* cubic Y2O3 in Ia-3, Al on Y's site next to F on O's site, in its lowest form at each charge: HSE06 hybrid DFT (remark: the supercell may bias an open shell's anisotropy; not checked against measurements) min. slope of formation energy vs. (001) biaxial tensile strain across orientational variants of the defect, charge 0 82 meV/%, upper bound over defect orientations of the formation energy change per unit tensile biaxial strain in the (001) plane, defect charge 0 106 meV/%, strain derivative of the defect formation energy for uniaxial stress along [110] (tensile strain positive), charge state 0, minimum over defect orientations 13 meV/%, strain derivative of the defect formation energy for uniaxial stress along [110] (tensile strain positive), charge state 0, maximum over defect orientations 61 meV/%
* single Rh impurity atom in densified SiO$_2$ glass, q = +2, midgap Fermi level, mean over the most stable site in each supercell: r2SCAN+rVV10 on r2SCAN geometries (remark: not checked against measurements; the glass is a bond-switching model) solution energy relative to bulk Rh 5.35 eV, formation energy with μ_Rh set to the energy of an isolated Rh atom -0.44 eV
* reaction SiH$_2$I$_2$* → SiH$_2$I* + I* on Si-terminated tetragonal MoSi$_2$(112) precovered with 2.4 (CH$_3$)$_3$CN per nm², periodic surface cell of 1.65 square nanometres: r2SCAN+rVV10//rev-vdW-DF2 (remark: the same calculation in rev-vdW-DF2 missed its lab check on clean surfaces' barriers; any barrier to entering the layer is left out) E$_{TS}$ − E(gas-phase reactant) 0.01 eV
* Zr monomer at a B step, the kind with triangular microfacets, on Zr(0001): transition-state theory on PBEsol (remark: the same calculation in r2SCAN+rVV10 missed its lab check on barriers) per-path rate constant for interlayer hopping down the step at 25 °C 5.3e-10 s⁻¹, per-path rate constant for interlayer hopping down the step at 100 °C 1.1e-05 s⁻¹, per-path rate constant for interlayer hopping down the step at 250 °C 0.87 s⁻¹, per-path rate constant for interlayer hopping down the step at 400 °C 460 s⁻¹
* (In, Cl) co-doped rutile TiO$_2$ with 1 In replacing Ti and 1 Cl replacing O in 16 formula units, lowest-energy configuration found, relaxed to zero stress, space group Cm, parent rutile axes with a ≤ b: DFT-LDA (remark: not checked against measurements; the rutile cell can't hold a distortion that may lower it; the cell is polar, so this may be a frozen ferroelectric's response; undoped rutile TiO2 comes out much too soft; includes local shifts around the defects) ionic polarisation (point-charge model, formal valences) 5.9 μC cm⁻²
* amorphous indium zinc oxide with an atomic In:Zn ratio of 2:1, O atom (bonded to 3 In and 1 Zn; 2.84 Å from the defect) at an O vacancy (charge 0; the missing O was bonded to 2 In and 1 Zn; nearest metals In at 1.5 Å, In at 1.9 Å, Zn at 2.1 Å, Zn at 3.6 Å and In at 3.6 Å): r2SCAN meta-GGA (remark: such values missed their lab check; a learned potential made the glass; includes a lasting rearrangement of the glass) nuclear quadrupole coupling constant C_Q of ¹⁷O 2.66 MHz, EFG tensor asymmetry 0.15
* the reaction HCOOH* → COOH* + H* on Ru(10-15) precovered with 0.6 cymene per nm², 1.69 nm² cell, cymene: p-cymene: RPBE//rev-vdW-DF2 (remark: an adsorbed state may be short-lived; the search may have missed a lower arrangement of the layer) E$_a$ from the adsorbed reactant 0.28 eV
* monoclinic zirconia in P2$_1$/c, O vacancy paired with a Sc dopant on a Zr site, charge +1, on the O site with 3 Zr at 2.05 to 2.16 Å, atom: Zr with 6 O at 2.03 to 2.16 Å, 2.3 Å from the defect: r2SCAN meta-GGA Zr Bader charge q (ground state) 2.62 e, shift in the QTAIM atomic charge of Zr from its value in the defect-free crystal -0.04 e
* splitting of Mo(C$_6$H$_6$)$_2$* into Mo(C$_6$H$_6$)* and C$_6$H$_6$* on the (110) face of molybdenum with preadsorbed oxygen at 11.4 × 10¹⁴ cm⁻², periodic surface cell of 1.75 square nanometres: harmonic transition-state theory on optB88-vdW//rev-vdW-DF2 (remark: the same calculation in rev-vdW-DF2 missed its lab check on clean surfaces' barriers; the layer rearranges into a higher form than its reference, and a lower one may exist; the layer has a lower arrangement that the search missed; the path may rise further; only an estimate, as no saddle converged) lg(k$_{rev}$/s⁻¹) at 300 °C, site-normalised, unit coverages 0.9
* reaction Ni(CH2CHCH2)Cp(g) + 3 H2(g) → Ni(s) + 4 C2H4(g): optB88-vdW//rev-vdW-DF2 (remark: this method missed its lab check, putting depositions too far uphill) electronic energy change of the reaction, ΔE -0.54 eV, Δ$_r$G at 200 °C, p$_i$ = 1 bar for every gas -0.64 eV, Δ$_r$G at 300 °C, p$_i$ = 1 bar for every gas -0.75 eV, Δ$_r$G at 400 °C, p$_i$ = 1 bar for every gas -0.84 eV
* silicon carbodiimide nitride in Aea2, Cd dopant on a C site, chemical potentials referenced to the elemental phases: HSE06 hybrid DFT (remark: not checked against measurements) defect formation energy at the valence band maximum (q = 0) 3.75 eV, defect formation energy at the valence band maximum (q = -2) 10.68 eV
* cleavage of the Zr–O bond by aqueous HF$_2$⁻ in the Zr(OH)$_3$-OZr(OH)$_3$ cluster model of ZrO$_2$, explicit solvation by 3 further H2O, 1 mol dm⁻³ etchant, mechanism in which the metal first coordinates the new ligand: ωB97M-V/C-PCM//B3LYP-D4 (remark: this method missed its lab check; includes the metal's uptake of water; the metal may hold too few waters; forms with a further bridge, which can be much lower, were left out) relative free energy of the product complex (PC) at 25 °C, with the sum of the isolated reactants set to zero -193.8 kJ mol⁻¹
* silica in P4$_1$2$_1$2, α-cristobalite structure, tension along [001] under uniaxial stress: r2SCAN meta-GGA ε$_{trans}$ along [100] at ε$_{axial}$ = +1% 0.2 %, ε$_{trans}$ along [100] at ε$_{axial}$ = +2.5% 0.3 %
* SiI$_2$CH$_3$(ads) → SiICH$_3$(ads) + I(ads) on clean Si-terminated ZrSi$_2$(021), axes c < a < b: RPBE//rev-vdW-DF2 (remark: not checked against measurements) reaction energy with each species adsorbed separately -0.90 eV
* reaction 5 W(s) + W(CH3)6(g) → 6 WC(s) + 9 H2(g): RPBE//rev-vdW-DF2 (remark: this method missed its lab check, putting depositions too far uphill) electronic energy change of the reaction, ΔE -1.57 eV, Δ$_r$G at 200 °C, p$_i$ = 1 bar for every gas -7.30 eV, Δ$_r$G at 300 °C, p$_i$ = 1 bar for every gas -8.13 eV, Δ$_r$G at 400 °C, p$_i$ = 1 bar for every gas -8.98 eV
* aluminum nitride, Pd dopant on an Al site, charge 0, spin 3/2, about C3v symmetry, nucleus: N with 3 Al at 1.86 to 1.88 Å and 1 Pd at 2.08 Å, 2.08 Å from the atom with the most spin, mean of 4 alike: r2SCAN on HSE06 geometries C$_Q$(¹⁴N) 2.25 MHz, net unpaired spin inside the atomic Voronoi polyhedron 0.325 electrons
* clean (010)-oriented β-Ga$_2$O$_3$ surface, etch step SF4(g) → F (on 2 Ga) + SF3 (on 1 O) (SF4 breaking its S-F bond), lateral cell size: 1.37 nm²: r2SCAN+rVV10 (remark: not checked against measurements; the surface is metastable, as it has a lower form) E(product) − E(separated reactants) -2.36 eV
* acid hydrolysis of the Ti–N bond by aqueous H$_3$O⁺ in the TiF$_3$-NHTi(OH)$_3$ cluster model of an oxidized titanium nitride surface, microsolvated by 3 additional H2O, c(etchant) = 1 mol/L, bond hydrolysis: ωB97M-V/SMD//B3LYP-D4 (remark: this method missed its lab check; includes the metal's uptake of water; the metal may hold too few waters; forms with a further bridge, which can be much lower, were left out) reactant complex (RC) electronic energy relative to infinitely separated reactants -178.9 kJ mol⁻¹, electronic energy of the transition state relative to the separated reactants (Ti-N breaks and H transfer) -124.8 kJ/mol, electronic energy of the post-reactive complex measured from the reactants at infinite separation -228.1 kJ mol⁻¹
* amorphous indium gallium oxide with an atomic In:Ga ratio of 1:2, Ga atom (bonded to 4 O at 1.82 to 1.87 Å), quenched sample no. 8, free of defects: r2SCAN meta-GGA (remark: such values missed their lab check; a learned potential made the glass; the sign means little, as η is near 1) NQCC C_Q for Ga-71 -9.2 MHz, EFG tensor asymmetry 0.99
* perovskite SrTiO$_3$:Bi,Sc (2 Bi_Sr + 2 Sc_Ti per 8 f.u.), monoclinic Cc, single special quasirandom structure at zero stress, pseudocubic axes a ≤ b ≤ c: DFT (PBEsol) (remark: not checked against measurements; the cell is polar, so this may be a frozen ferroelectric's response; omits the quantum motion that keeps real SrTiO3 non-polar; includes local shifts around the defects) ionic polarisation (point-charge model, formal valences) 31.7 μC cm⁻²
* clean, symmetrically dimerized (2×1) diamond(100) surface, C atom (bonded to 3 H and C) of intact adsorbed acetic acid, adsorbed at a surface density of 0.99 × 10¹⁴ per cm²: r2SCAN ΔSCF on r2SCAN+rVV10 geometries (remark: not checked against measurements; a lower magnetic state wasn't used; at best metastable, as a reacted form is lower) C 1s core-level shift with respect to C bound to 3 H and another C in gaseous AcOH -1.82 eV, initial-state C 1s binding energy shift with respect to C bound to 3 H and another C in gaseous AcOH -0.17 eV, ΔBE_final-state(C 1s) vs. C bonded to 3 H and C in AcOH(g) -1.65 eV
* amorphous gallium zinc oxide with an atomic Ga:Zn ratio of 1:2, Zn atom (bonded to 4 O; 2.26 Å from the defect) at an O vacancy (charge +2; the missing O was bonded to 1 Ga and 3 Zn; nearest metals Ga at 1.8 Å, Zn at 2.2 Å, Zn at 2.3 Å, Zn at 2.3 Å and Zn at 3.1 Å): r2SCAN meta-GGA (remark: not checked against measurements; a learned potential made the glass; without the cell's charged background, about 0.2 eV higher per unit of positive charge; with the core hole its sign may differ) initial-state Zn 1s core-level binding energy shift relative to the Zn average in the defect-free film 0.44 eV, initial-state Zn 1s core-level shift (CLS) from the same atom's binding energy in the pristine structure 0.87 eV
* the gas-phase protolysis RuO(NH2)F3 + NH3 → RuO(NH2)2F2 + HF: PW6B95-D3(BJ)//ωB97X-D3(BJ) (remark: the same calculation in ωB97M-V missed its lab check on activation energies) H(TS) − H(separated reactants) at 298 K on the singlet (S = 0) surface -20.9 kJ mol⁻¹
* transition state 3 in the aqueous-phase Si–O scission of the SiO$_2$ model cluster SiF$_3$-OSiH$_3$ by H$_3$PO$_4$, 6 further explicit waters, etchant at 1 mol/L, associative path; at this point: 3 H transfers: ωB97M-V/SMD//B3LYP-D4 Wiberg bond index of the Si–O bond to the leaving group 0.45, IAO charge on the central Si atom 1.93 e, partial charge on the leaving oxygen from intrinsic atomic orbital analysis -0.90 e
* AlCl* on Al/Cu-terminated θ-CuAl$_2$(101), periodic surface cell of 1.41 square nanometres: optB88-vdW//rev-vdW-DF2 (remark: not checked against measurements) average E$_{ads}$ at 0.7 adsorbates/nm², negative for exothermic adsorption -1.80 eV, average E$_{ads}$ at 4.3 adsorbates/nm², negative for exothermic adsorption -1.91 eV, average E$_{ads}$ at 5.7 adsorbates/nm², negative for exothermic adsorption -1.92 eV, average E$_{ads}$ at 7.1 adsorbates/nm², negative for exothermic adsorption -1.93 eV, average E$_{ads}$ at 8.5 adsorbates/nm², negative for exothermic adsorption -1.88 eV, average E$_{ads}$ at 9.9 adsorbates/nm², negative for exothermic adsorption -1.80 eV
* silicon, substitutional Sn atom paired with a substitutional Au atom, charge +1, spin 1, about C3v symmetry, nucleus: Si with 4 Si at 2.35 to 2.36 Å, 7.72 Å from the atom with the most spin, mean of 6 alike: r2SCAN on HSE06 geometries (remark: the ground state is unsure; the isotropic part lacks core polarization) A$_{iso}$(²⁹Si) -3.54 MHz, A$_{dip}$(²⁹Si) (A∥ = A$_{iso}$ + 2A_dip) -1.07 MHz
* gallium arsenide, Si dopant on an As site paired with an O dopant on an As site, charge -1, spin 1/2, about C1 symmetry, nucleus: As with 4 Ga at 2.44 to 2.47 Å, 2.47 Å from the atom with the most spin: HSE06 hybrid DFT (remark: this charge is never the stable one) net unpaired spin inside the atomic Voronoi polyhedron 0.054 electrons, s-projected spin magnetization within the atom's PAW sphere 0.005 electrons, p-projected spin magnetization within the atom's PAW sphere 0.019 electrons, d-projected spin magnetization within the atom's PAW sphere 0.002 electrons
* vacuum-separated Hf$_{0.5}$Zr$_{0.5}$O$_2$ (010) slab containing 6 cation planes and constructed from the non-centrosymmetric orthorhombic structure (space group Pca2_1), unpassivated surfaces, +3% equibiaxial strain, polar direction c, Hf and Zr ordered in alternate layers: one-shot HSE06 on r2SCAN+rVV10 orbitals and geometries (remark: not checked against measurements; it may have no barrier to the lower form; only metastable) surface energy (mean of both faces, relative to the equally strained crystal) 1.70 J/m², ΔE vs. unstrained bulk m-phase (P21/c) 629.3 meV per cation
* amorphous oxide with a metal composition of In:Ga:Zn = 3:2:1, O atom (bonded to 4 In; 3.26 Å from the defect) at an O vacancy with one H 2.4 Å away (charge -1; as H on metal; the missing O was bonded to 1 In, 1 Ga and 2 Zn; the metals nearest to the vacant site are In at 1.7 Å, In at 1.9 Å, Ga at 2.5 Å, In at 2.5 Å and In at 3.4 Å): LAK on r2SCAN geometries (remark: such values missed their lab check; a learned potential made the glass; it may ionize in a larger cell; metals trap two of the electrons, and in HSE06 such forms are almost never as stable as charge +1) nuclear quadrupole coupling constant C_Q of ¹⁷O -1.70 MHz
* oxygen vacancy with incorporated nitrogen near the interface between amorphous HfO$_2$ and the amorphous SiO$_2$ beneath it, d$_{int}$ = 2.0 Å (in a-HfO$_2$, from interface #1): TASK (remark: one site in one model; the glass itself may hold the carrier; the passivant doesn't stay bonded at the defect; the defect moves or rebonds away from this site; a nearby site is lower; a lower state of another sort isn't counted; includes a wider rearrangement of the stack; an unsure charge correction; the same calculation in HSE06 missed its lab check) Fermi level above the amorphous HfO$_2$ VBM at which charge states +5 and +4 have equal formation energy 0.06 eV
* the reaction Co(acac)2* → Co(CH3C(O)CHC(CH2)O)(acac)* + H* on Al/Co-terminated CoAl(110), acac: acetylacetonate: harmonic transition-state theory on rev-vdW-DF2 (remark: this method missed its lab check on barriers; the program warned about an electronic state) log10 of the rate constant of the forward reaction in s⁻¹ at 200 °C 8.5, log10 of the rate constant of the forward reaction in s⁻¹ at 300 °C 9.3, log10 of the rate constant of the forward reaction in s⁻¹ at 400 °C 9.9
* amorphous Si$_3$N$_4$ surface terminated with 4.3 NH$_2$ and 4.3 NH groups per nm², band of the antisymmetric C-H stretch of CH3 bonded to N (the 2nd highest in wavenumber of 3 such; 4 modes per cell) at the reacting site after the step N-H* + Hf(NMe2)4 → N-Hf(NMe2)3* + HNMe2, slab model with a cell area of 1.2 nm²: r2SCAN+rVV10 (remark: such values missed their lab check in r2SCAN+rVV10; one small patch, and a learned potential made the glass; the product may have lower forms) harmonic vibrational frequency (intensity-weighted average) 3039 1/cm, anharmonic frequency (Morse estimate) 2907 1/cm, ω$_{harm}$ (D in place of H) 2249 1/cm